DFT results

Formula & Symmetry & Functional & Average volume per atom [Å³/atom] \\
\hline
LiLaNp2O8 & Cmmm & r²SCAN & 14.7 \\
TlBa$_3$Br$_7$ & Cmcm & r²SCAN+rVV10 & 40.5 \\
Pd$_3$CdH & Pm$\bar{3}$m & r²SCAN & 13.2 \\
LaRh(BO$_3$)$_2$ & R$\bar{3}$ & r²SCAN & 11.3 \\
CrSbSe & P2$_1$/c & r²SCAN & 22.5 \\
Hf$_3$Ga$_5$ & Cmcm & r²SCAN & 17.2 \\
CrZn$_{15}$ & P$\bar{6}$m2 & r²SCAN & 14.1 \\
MgPtIn & P$\bar{6}$2m & r²SCAN & 18.7 \\
Fr4CdAs2 & R-3m & r²SCAN+rVV10 & 48.7 \\
ErZnAl & P6$_3$/mmc & r²SCAN & 19.9 \\
AuTiS$_2$ & R$\bar{3}$m & r²SCAN & 18.9 \\
Rb$_2$NaFeOF$_5$ & I4mm & r²SCAN+U & 14.8 \\
PdPtCu$_2$ & R3m & r²SCAN & 13.5 \\
V$_6$IrGa & Amm2 & r²SCAN & 13.4 \\
Rb$_2$CeTeO$_6$ & Fm$\bar{3}$m & r²SCAN & 14.9 \\
Ta$_2$Nb$_3$Mo$_3$ & Immm & r²SCAN & 17.0 \\
MgNi$_2$SbO$_6$ & R3 & r²SCAN+U & 10.3 \\
CaSc$_2$MoO$_6$ & P1 & r²SCAN+U & 12.3 \\
Ce$_5$PrN$_6$ & C2/m & r²SCAN & 16.6 \\
Li2TlSbCl6 & R-3 & r²SCAN+rVV10 & 27.7 \\
Pd$_2$PtGa & Fmmm & r²SCAN & 14.8 \\
Hf$_6$CP$_2$ & P2$_1$/c & r²SCAN & 17.6 \\
BaSrPbMn$_2$Al$_9$O$_{20}$ & P1 & r²SCAN+U & 12.3 \\
PdPt3Se8 & R-3m & r²SCAN+rVV10 & 22.5 \\